SiO$_2$ on Si(001) under 1.5% biaxial tensile strain, Si atom (bonded to 4 Si at 2.36 to 2.63 Å; 2.1 Å from the defect's centre; 3.4 Å into the Si from the interface) at a Si vacancy (charge -1; spin moment 1 μB; 2.1 Å into the Si from the interface) in a stack by PBEsol ΔSCF on HSE06 geometries (remark: atoms' shifts narrowly missed their lab check; one small model of the interface; atoms move off their sites; the frozen core made Si's shifts 12% too large in test molecules) => initial-state component of the Si 2p binding-energy shift, referenced to the average peak position inside the pristine silicon -0.69 eV, final-state shift ΔE$_{FS}$(Si 2p) from the mean line inside defect-free Si -0.05 eV